Simulation summary

r2SCAN+rVV10 shifted to the HSE06 gap run on Pu₂Rb₃S₆Y in C2/m finished: refractive index at 589 nm (perpendicular to the ab plane) = 2.07, refractive index at 589 nm (along a) = 2.27, refractive index at 589 nm (along b) = 2.29
r2SCAN shifted to the HSE06 gap+SOC run on Al₂O₁₂PbSe₄ in P1 finished: refractive index at 589 nm (at 21° from b) = 1.88, refractive index at 589 nm (at 34° from c) = 1.98, refractive index at 589 nm (at 31° from a) = 2.01
r2SCAN+U shifted to the HSE06 gap run on Ba₃FeO₇Sb in I4mm finished: refractive index at 589 nm (across c) = 2.09, refractive index at 589 nm (along c) = 2.08
r2SCAN+U shifted to the HSE06 gap run on MgFe11O18 in P1 finished: refractive index at 589 nm (at 44° from a) = 2.10, refractive index at 589 nm (at 35° from b) = 2.25, refractive index at 589 nm (at 48° from c) = 2.37
r2SCAN+rVV10 shifted to the HSE06 gap run on AgCl₅LiY in C2/c finished: refractive index at 589 nm (at 23° from c) = 1.77, refractive index at 589 nm (along b) = 1.80, refractive index at 589 nm (at 43° from a) = 1.82
r2SCAN+U shifted to the HSE06 gap run on Cl₉RbW₃ in P3̄ finished: refractive index at 589 nm (across c) = 2.47, refractive index at 589 nm (along c) = 2.45
r2SCAN+rVV10 shifted to the HSE06 gap run on ordered La₂Se₂.₅S₀.₅ in Immm finished: refractive index at 589 nm (along a) = 2.73, refractive index at 589 nm (along b) = 2.81, refractive index at 589 nm (along c) = 2.73
r2SCAN+rVV10 shifted to the HSE06 gap run on ordered In₀.₅Ga₀.₅Br₂ in P2/c finished: refractive index at 589 nm (nearly perpendicular to the ab plane) = 2.03, refractive index at 589 nm (along b) = 2.07, refractive index at 589 nm (at 5° from a) = 2.07
r2SCAN+rVV10 shifted to the HSE06 gap run on K₂LiSe₄V in Fddd finished: refractive index at 589 nm (along a) = 3.26, refractive index at 589 nm (along b) = 2.70, refractive index at 589 nm (along c) = 2.59
r2SCAN+rVV10 shifted to the HSE06 gap run on C16H20FNO2 in P1 finished: refractive index at 589 nm (at 51° from b) = 1.58, refractive index at 589 nm (at 49° from b) = 1.74, refractive index at 589 nm (at 35° from a) = 1.76
r2SCAN shifted to the HSE06 gap run on MgNb2O6 in P21/c finished: refractive index at 589 nm (along b) = 2.12, refractive index at 589 nm (at 53° from c) = 2.20, refractive index at 589 nm (at 23° from a) = 2.28
r2SCAN+rVV10 shifted to the HSE06 gap run on ordered Na₀.₅Li₀.₅HgCl₃ in R3̄ finished: refractive index at 589 nm (across c) = 2.00, refractive index at 589 nm (along c) = 1.76
r2SCAN+rVV10 shifted to the HSE06 gap run on Br₅CdCsSr in C2/c finished: refractive index at 589 nm (at 10° from a) = 1.73, refractive index at 589 nm (along b) = 1.75, refractive index at 589 nm (nearly perpendicular to the ab plane) = 1.76
r2SCAN+rVV10 shifted to the HSE06 gap run on Br₆LiRuTl in P312 finished: refractive index at 589 nm (across c) = 2.65, refractive index at 589 nm (along c) = 2.71
r2SCAN+rVV10 shifted to the HSE06 gap run on C₁₇H₁₆O₄S in Cc finished: refractive index at 589 nm (nearly perpendicular to the ab plane) = 1.70, refractive index at 589 nm (at 8° from a) = 1.80, refractive index at 589 nm (along b) = 1.84
r2SCAN+rVV10 shifted to the HSE06 gap run on Mg(SH)I in P63mc finished: refractive index at 589 nm (across c) = 2.08, refractive index at 589 nm (along c) = 2.07